r2SCAN gives Ta3P (space group P42/n) a Vzz at the P nucleus of 2.52 ×10²¹ V/m² and an EFG asymmetry parameter η at the P site of 0.31.
r2SCAN gives K2ZnSn (space group No. 63) an absolute value of eQV_zz/h at the zinc nucleus of 37.9 MHz, a highest ν_NQR(Zn) of 11.2 MHz, a Vzz at the Sn nucleus of 1.75 ×10²¹ V/m² and an EFG asymmetry parameter η at the Sn site of 0.97.
r2SCAN predicts that CaAu2Ga (space group R-3m) has an atomic volume of 21.5 Å^3/atom.
r2SCAN+rVV10 shifted to the HSE06 gap gives RbNpSnTe3 (space group No. 11) a calculated E_onset − Eg of 0.46 eV, a direct absorption onset at α = 10 μm⁻¹ of 2.03 eV, a coefficient of direct absorption for 589 nm light of 12 per μm and a theoretical maximum power conversion efficiency of a 0.5 μm thick solar cell from direct absorption of 23.1 %.
r2SCAN+rVV10 gives Na2Tl3I3Br2 (space group No. 139) an electron mass m* in the basal (ab) plane of 0.29 m_e.
r2SCAN gives K2UTiS6 (space group No. 8) an effective mass of electrons of 2.10 m_e.
r2SCAN gives MnNiIr6 (space group P4/mmm) an atomic volume of 13.7 Å^3/atom.
r2SCAN gives ScRu3Ga2 (space group P-3m1) an electron occupation of the 4p subshell per gallium atom of 2.1 and an EF-referenced center of mass of the occupied Ga 4p partial DOS of -3.17 eV.
r2SCAN+U predicts that Sr2CrPuO6 (space group No. 2) has an effective electron mass m*e (∥ [1−10]) of 9.6 m_e and an effective electron mass m*e (∥ [110]) of 11 m_e.
r2SCAN gives BaMnAm2S5 (space group I4/mcm) a net magnetic moment μ of 1.89 Bohr magnetons per atom.
r2SCAN predicts that Er2ReC2 (space group Pnma) has a reflectivity at 450 nm of 43 %, a reflectivity at 550 nm of 42 %, a reflectivity at 633 nm of 43 % and a reflectivity at 650 nm of 43 %.
r2SCAN predicts that CeCoGa (space group No. 12) has an atomic volume of 18.1 Å^3/atom.